Within r2SCAN ΔSCF on r2SCAN+rVV10 geometries, a surface Ru atom (bonded to 9 Ru, and to Si of the adsorbate; level with the adsorbate-free surface's top heavy atom) beside reacted SiCl4 (split into Cl3Si (on Ru) and Cl (on Ru)) on clean (0001) surface of ruthenium (coverage = 0.99/nm2) (remark: its lab check passed, but had no case like this; other products may be lower) is found to have an E_B(Ru 3d5/2) (E_F = 0, calibrated to one experimental line) of 279.61 eV, a ΔBE(Ru 3d5/2) vs. the substrate peak of -0.38 eV, a Ru 3d5/2 XPS shift due to initial-state effects, measured from the substrate's own peak of -0.44 eV and a final-state relaxation term in BE(Ru 3d5/2) − BE(substrate Ru 3d5/2) of 0.06 eV.